Calculated properties

Q: What does r²SCAN on HSE06 geometries give for Mn on B's site in BN (space group F-43m) (charge +2, spin 1, about Td symmetry, nucleus: B with 4 N at 1.56 to 1.57 Å, 3.63 Å from the atom with the most spin, mean of 6 alike) (remark: in a test radical the isotropic part was over 25% off the all-electron value)?
A: The isotropic ¹¹B hyperfine coupling a is 0.28 MHz and the axial ¹¹B hyperfine coupling b (A∥ = a + 2b) is 0.60 MHz.